Q: What does r2SCAN on HSE06 geometries give for Os on Al's site in wurtzite AlN (P63mc) (charge -2, spin 3/2, about C3v symmetry, nucleus: Al with 4 N at 1.83 to 1.91 Å, 3.36 Å from the atom with the most spin, mean of 3 alike) (remark: the isotropic part lacks core polarization)?
A: The ²⁷Al isotropic hyperfine coupling constant is 5.74 MHz and the ²⁷Al dipolar hyperfine coupling b (A_∥ = a_iso + 2b) is 0.49 MHz.